Computed values

With PBEsol on HSE06 geometries, we obtain for interstitial H in θ-Al2O3 [C2/m] (charge 0, spin 1/2, about Cs symmetry, nucleus: H with 1 O at 1.52 Å, part of the defect and with the most spin) (remark: this charge is never the stable one) an isotropic hyperfine constant a of the ¹H nucleus of 847 MHz, a ¹H dipolar hyperfine coupling T (A∥ = a_iso + 2T) of 7.90 MHz and a Voronoi atomic spin population ρ of 0.499 electrons.